compound & symmetry & theory & remark & ΔE$_{mix}$ vs. C2 SnHfGe$_2$O$_7$ and C2 SnHfSi$_2$O$_7$ [meV atom⁻¹] \\
\hline
HfSnSiGeO$_7$ & P1 & MACE-MPA-0 (machine-learned potential) & doubtful: the cell and its end members may not have kept one structure & 1.423 \\